First-principles data

HfZrO4 (space group Pc), (010) surface, 15.9 Å film | PBE | ionization energy 7.21 eV
Hf2Zr3NbN6 (space group P2/m, monoclinic) | PBEsol | mean density of states in a window of roughly ±0.4 eV centred on EF 0.328 states/eV per atom